- PdCo3 (R-3m): WC (remark: doubtful: it includes the strain energy of another functional's geometry) formation energy 0.1 eV/atom
- Sc3Al2GaN6 (C2/m): DFT-PBE (remark: doubtful: it includes the strain energy of another functional's geometry) formation energy -1.2 eV/atom